* α-oxygen (O): Hartree-Fock net magnetic moment 1.00 μB per atom
* tetragonal Ti3PtCo2 (P4/mmm): LDA net magnetic moment 0.00 μB per atom